Simulation summary

With LDA, we obtain for W3MoO12 (space group P4mm, #99) (remark: doubtful: it includes the strain energy of another functional's geometry) a ΔH_f of -2.45 eV per atom.
With MS2, we obtain for AgCuSn (space group I4mm, #107) (remark: doubtful: it includes the strain energy of another functional's geometry) a ΔH_f of 0.05 eV per atom.
With r2SCAN, we obtain for In2GaSb3 (space group P3m1, #156) a ΔH_f of -0.22 eV per atom.
Calculations on ScCuOTe (space group Pmm2, #25) with PBE yield a ΔH_f of -1.38 eV per atom.
With r2SCAN+rVV10, we obtain for Sb4S3Se3 (space group P2/m, #10) a ΔH_f of -0.28 eV per atom.
With PBEsol, we obtain for ZnOsAs2 (space group R3m, #160) a ΔH_f of 0.41 eV per atom.
With PBEsol, we obtain for Al2B3As5 (space group R3m) a ΔH_f of 0.02 eV per atom.
With PBEsol, we obtain for ZrTiO4 (space group P21) (remark: doubtful: it includes the strain energy of another functional's geometry) a ΔH_f of -3.29 eV per atom. As measured, ZrTiO4 (Pbcn) has a formation enthalpy of -2024.1 kJ/mol (298 K).
With SevenNet-0 (machine-learned potential), we obtain for ZrTi3O8 (space group Pmmm, #47) a ΔH_f of -3.09 eV per atom.
With r2SCAN, we obtain for AgAuSb (space group P4/nmm, #129) (remark: doubtful: it includes the strain energy of another functional's geometry) a ΔH_f of 0.14 eV per atom.
With PBEsol, we obtain for NdNaOS (space group P4/nmm, #129) a ΔH_f of -2.22 eV per atom.
Calculations on Cu3PSb (space group P-6m2, #187) with PET-MAD-S 1.6 (machine-learned potential) yield a ΔH_f of 0.17 eV per atom.
With PBEsol, we obtain for GeSn2N4 (space group P21/m, #11) a ΔH_f of 0.21 eV per atom.
With PBE+U, we obtain for Rb2KMn2O4 (space group Cmcm, #63) a ΔH_f of -1.73 eV per atom.
With PET-OMat-S (machine-learned potential), we obtain for CoCuGa3 (space group P3m1) a ΔH_f of -0.22 eV per atom.
With PBE, we obtain for Pd6SnGeSi (space group P-6, #174) a ΔH_f of -0.58 eV per atom.
Calculations on Cd4Te3Se (space group Pm-3m) with PBE yield a ΔH_f of -0.40 eV per atom.
Calculations on B2 CoFe (space group Pm-3m, #221) with PBE yield a ΔH_f of -0.07 eV per atom.
With LDA, we obtain for Co3NiFe4 (space group Im-3m, #229) (remark: doubtful: it includes the strain energy of another functional's geometry) a ΔH_f of 0.12 eV per atom.
With LDA, we obtain for Ni2GeSi (space group Cm) a ΔH_f of -0.49 eV per atom.
With PBE, we obtain for Ni6SiGe2 (space group P-6, #174) a ΔH_f of -0.38 eV per atom.
With PBEsol, we obtain for Si2CGe (space group R3m, #160) a ΔH_f of 0.30 eV per atom.
With MACE-MPA-0 (machine-learned potential), we obtain for CoPtNi2 (space group Pmmm) a ΔH_f of -0.03 eV per atom.
Calculations on In2GaPSb2 (space group Imm2) with PBEsol yield a ΔH_f of -0.08 eV per atom.